Calculated properties

Calculations on AgHg₂InS₄ in I4̄2m, no. 121 with DFT (PBEsol) yield a heat of formation of -0.3 eV/atom. With HSE06 hybrid DFT, we obtain for CaAg₂Ga in R3̄m, no. 166 a theoretical bandgap energy of 0.0 eV. Calculations on a sheet of Sc₂CF₂ in R3̄m, no. 166 (1L) with vdW-DF3-opt1 yield a valence band maximum below the vacuum level of 5.3 eV. Calculations on a substitutional tantalum impurity at the platinum site (Ta(Pt)) in Pt₂B in P6₃/mmc, no. 194 (sublattice concentration 1/16) with r2SCAN+SOC yield a ΔE_sub of -0.5 eV.